DFT results

Task: estimate the DFT-HSE06 result for the (010) orthorhombic NaLiTe surface [Pnma, orthorhombic] (6.8 Å film).
Answer: electron affinity χ 2.5 eV